* BiVS4 (space group #187), under uniaxial strain of -1.2% in the [1-100] direction: PBE+D3(BJ) a 3.385 Å, c-axis lattice parameter 11.99 Å, D_calc 5.380 g/cm3, average nearest-neighbour interatomic distance 2.560 Å, distance from sulfur to the closest atom in its first coordination shell 2.409 Å, longest S bond length in the first coordination shell 2.715 Å
* EuNi3In6 (space group #59): PBE+U a 4.404 Å, lattice parameter b 7.653 Å, c-axis lattice parameter 12.25 Å
* Sn2CGe (space group #160): GGA-PBE a 3.967 Å, c-axis lattice parameter 20.11 Å, D_calc 5.853 g/cm3, average nearest-neighbour interatomic distance 2.348 Å
* Hf2ZrTiO8 (space group #25): r²SCAN a 3.526 Å, lattice parameter b 7.074 Å, c-axis lattice parameter 5.205 Å, D_calc 7.983 g/cm3, average nearest-neighbour interatomic distance 1.991 Å, distance from titanium to the closest atom in its first coordination shell 1.921 Å
* La3TiAl2O9 (space group P4/mmm): GGA-PBE a 3.865 Å, c-axis lattice parameter 11.60 Å, D_calc 6.350 g/cm3, average nearest-neighbour interatomic distance 2.070 Å
* SnGeO4 (space group #65): GGA-PBEsol a 6.456 Å, lattice parameter b 6.560 Å, c-axis lattice parameter 3.054 Å, D_calc 6.557 g/cm3, average nearest-neighbour interatomic distance 1.932 Å, distance from germanium to the closest atom in its first coordination shell 1.891 Å
* Gd3Sc8Ru4 (space group #225): PBE+U a 13.73 Å
* Ca2Sn2Se3Te3 (space group #8): GGA-PBEsol a 16.50 Å, lattice parameter b 5.112 Å, c-axis lattice parameter 7.060 Å, D_calc 5.278 g/cm3, average nearest-neighbour interatomic distance 2.814 Å, lattice parameter β (conventional cell) 97.81 deg
* Mn2O3 (space group Ia-3): GGA-PBEsol a 9.382 Å, D_calc 5.080 g/cm3, average nearest-neighbour interatomic distance 1.917 Å [measured: a = 9.411 Å (bixbyite, cubic), density 4.81 g/cm³ (cubic, specific gravity)]
* TaNbAs2 (space group #44), (100) in-plane biaxial strain of +1.6%: r²SCAN a 3.394 Å, lattice parameter b 3.513 Å, c-axis lattice parameter 11.94 Å, D_calc 9.883 g/cm3, average nearest-neighbour interatomic distance 2.634 Å, distance from arsenic to the closest atom in its first coordination shell 2.631 Å
* ferroelectric lithium niobate (space group #161): GGA-PBEsol a 5.133 Å, c-axis lattice parameter 13.81 Å, D_calc 4.673 g/cm3, average nearest-neighbour interatomic distance 1.917 Å, distance from niobium to the closest atom in its first coordination shell 1.884 Å, longest Nb bond length in the first coordination shell 2.111 Å [measured: a = 5.148 Å (trigonal, single crystal), density 4.63 g/cm³ (single crystal)]
* CdZn3S4 (space group Amm2): GGA-PBEsol a 3.878 Å, lattice parameter b 9.302 Å, c-axis lattice parameter 9.608 Å, D_calc 4.186 g/cm3, average nearest-neighbour interatomic distance 2.335 Å